Within r2SCAN+SOC, V10CuAg (C2/m) is found to have a computed electronic band gap of 0.00 eV.